{"formula": "tetragonal Sr5Pt2Ag", "sg": "I4/mcm, tetragonal", "xc": "r2SCAN", "remark": "metallic, and in good metals electrons carry most of the heat", "ratio of bulk modulus to shear modulus": 2.45, "longitudinal speed of sound [km/s]": 2.85, "transverse speed of sound [km/s]": 1.46, "Debye-averaged speed of sound [km/s]": 1.64, "Debye temperature θD [K]": 153, "κph,min [W/m-K]": 0.32}
{"formula": "orthorhombic K2Zr2O5", "sg": "Pnna, orthorhombic", "xc": "r2SCAN", "ratio of bulk modulus to shear modulus": 2.09, "longitudinal speed of sound [km/s]": 5.97, "transverse speed of sound [km/s]": 3.23, "Debye-averaged speed of sound [km/s]": 3.60, "Debye temperature θD [K]": 432, "κph,min [W/m-K]": 1.1}
{"formula": "Ba3YFe2O9", "sg": "P-3m1", "xc": "r2SCAN+U", "remark": "metallic, and in good metals electrons carry most of the heat", "ratio of bulk modulus to shear modulus": 1.75, "longitudinal speed of sound [km/s]": 6.05, "transverse speed of sound [km/s]": 3.45, "Debye-averaged speed of sound [km/s]": 3.83, "Debye temperature θD [K]": 479, "κph,min [W/m-K]": 1.3}
{"formula": "ScIrSn", "sg": "P-62m", "xc": "r2SCAN", "remark": "metallic, and in good metals electrons carry most of the heat", "ratio of bulk modulus to shear modulus": 2.78, "longitudinal speed of sound [km/s]": 4.36, "transverse speed of sound [km/s]": 2.15, "Debye-averaged speed of sound [km/s]": 2.41, "Debye temperature θD [K]": 270, "κph,min [W/m-K]": 0.68}
{"formula": "CsCrP2S7", "sg": "C2", "xc": "r2SCAN", "ratio of bulk modulus to shear modulus": 1.72, "longitudinal speed of sound [km/s]": 3.34, "transverse speed of sound [km/s]": 1.91, "Debye-averaged speed of sound [km/s]": 2.12, "Debye temperature θD [K]": 213, "κph,min [W/m-K]": 0.45}
{"formula": "tetragonal Ca4BiAsO", "sg": "I4mm, tetragonal", "xc": "r2SCAN", "ratio of bulk modulus to shear modulus": 1.37, "longitudinal speed of sound [km/s]": 4.80, "transverse speed of sound [km/s]": 2.92, "Debye-averaged speed of sound [km/s]": 3.22, "Debye temperature θD [K]": 329, "κph,min [W/m-K]": 0.69}
{"formula": "anti-Th3P4-type Nd4Bi3", "xc": "r2SCAN+rVV10", "remark": "metallic, and in good metals electrons carry most of the heat", "ratio of bulk modulus to shear modulus": 1.87, "longitudinal speed of sound [km/s]": 3.35, "transverse speed of sound [km/s]": 1.87, "Debye-averaged speed of sound [km/s]": 2.09, "Debye temperature θD [K]": 196, "κph,min [W/m-K]": 0.39}
{"formula": "NaHf2VF11", "sg": "C2/m", "xc": "r2SCAN+U", "ratio of bulk modulus to shear modulus": 2.46, "longitudinal speed of sound [km/s]": 4.73, "transverse speed of sound [km/s]": 2.43, "Debye-averaged speed of sound [km/s]": 2.72, "Debye temperature θD [K]": 333, "κph,min [W/m-K]": 0.90}
{"formula": "orthorhombic TaWNi6", "sg": "Pmm2, orthorhombic", "xc": "r2SCAN", "remark": "metallic, and in good metals electrons carry most of the heat", "ratio of bulk modulus to shear modulus": 2.59, "longitudinal speed of sound [km/s]": 5.56, "transverse speed of sound [km/s]": 2.80, "Debye-averaged speed of sound [km/s]": 3.14, "Debye temperature θD [K]": 411, "κph,min [W/m-K]": 1.2}
{"formula": "MgFeP", "sg": "P4/nmm", "xc": "r2SCAN", "remark": "metallic, and in good metals electrons carry most of the heat", "ratio of bulk modulus to shear modulus": 1.56, "longitudinal speed of sound [km/s]": 6.85, "transverse speed of sound [km/s]": 4.03, "Debye-averaged speed of sound [km/s]": 4.46, "Debye temperature θD [K]": 541, "κph,min [W/m-K]": 1.4}
{"formula": "orthorhombic perovskite lanthanum scandium oxide", "xc": "r2SCAN", "ratio of bulk modulus to shear modulus": 1.94, "longitudinal speed of sound [km/s]": 6.99, "transverse speed of sound [km/s]": 3.86, "Debye-averaged speed of sound [km/s]": 4.30, "Debye temperature θD [K]": 541, "κph,min [W/m-K]": 1.5}
{"formula": "tetragonal BeZnGe2As4", "sg": "I-42m, tetragonal", "xc": "r2SCAN", "ratio of bulk modulus to shear modulus": 1.45, "longitudinal speed of sound [km/s]": 5.26, "transverse speed of sound [km/s]": 3.15, "Debye-averaged speed of sound [km/s]": 3.49, "Debye temperature θD [K]": 376, "κph,min [W/m-K]": 0.84}